We ran r2SCAN on Y5Ni2In in I4/mcm and found that its In 5p orbital occupancy per atom is 2.7 and its mean energy of the filled indium 5p states measured from the Fermi level is -1.59 eV. When Cd2GeS4 in I-42m is calculated with r²SCAN+rVV10, the Cd 4d orbital occupancy per atom is 10, the band center ε_4d − E_VBM of occupied Cd states is -7.47 eV, the Ge 4s orbital occupancy per atom is 1.2, the band center ε_4s − E_VBM of occupied Ge states is -9.93 eV, the Ge 4p orbital occupancy per atom is 2.2 and the S 3p orbital occupancy per atom is 4.9. We ran r2SCAN on KIrF6 in R-3 and found that its K 3p orbital occupancy per atom is 6.0, its band center ε_3p − E_VBM of occupied K states is -11.36 eV, its Ir 5d orbital occupancy per atom is 6.0, its band center ε_5d − E_VBM of occupied Ir states is -4.80 eV, its F 2p orbital occupancy per atom is 5.5 and its band center ε_2p − E_VBM of occupied F states is -4.23 eV. When La2Pt6Sb in C2/m is calculated with r2SCAN, the La 5d orbital occupancy per atom is 2.1, the mean energy of the filled lanthanum 5d states measured from the Fermi level is -3.44 eV, the La 4f orbital occupancy per atom is 0.2, the mean energy of the filled lanthanum 4f states measured from the Fermi level is -2.62 eV, the Pt 5d orbital occupancy per atom is 9.0 and the mean energy of the filled platinum 5d states measured from the Fermi level is -3.41 eV. We ran r²SCAN+rVV10 on Cs2PbUS4 in P2/m and found that its Cs 5p orbital occupancy per atom is 6.0, its band center ε_5p − E_VBM of occupied Cs states is -9.35 eV, its Pb 6s orbital occupancy per atom is 1.9, its band center ε_6s − E_VBM of occupied Pb states is -7.19 eV, its Pb 6p orbital occupancy per atom is 1.5 and its U 6d orbital occupancy per atom is 2.3. When HfZr2CoRh2Al3 in Amm2 is calculated with r2SCAN, the Hf 5d orbital occupancy per atom is 2.9, the mean energy of the filled hafnium 5d states measured from the Fermi level is -2.63 eV, the Zr 4d orbital occupancy per atom is 3.0, the mean energy of the filled zirconium 4d states measured from the Fermi level is -2.46 eV, the Co 3d orbital occupancy per atom is 8.0 and the mean energy of the filled cobalt 3d states measured from the Fermi level is -1.70 eV. When pyrochlore Hg2Ni2SF6 is calculated with r²SCAN+U, the Hg 5d orbital occupancy per atom is 9.9, the band center ε_5d − E_VBM of occupied Hg states is -5.78 eV, the Ni 3d orbital occupancy per atom is 8.1, the band center ε_3d − E_VBM of occupied Ni states is -1.80 eV, the S 3p orbital occupancy per atom is 4.8 and the band center ε_3p − E_VBM of occupied S states is -4.04 eV. We ran r2SCAN on PtScTaO6 in P42nm and found that its O 2p orbital occupancy per atom is 4.9 and its band center ε_2p − E_VBM of occupied O states is -3.46 eV.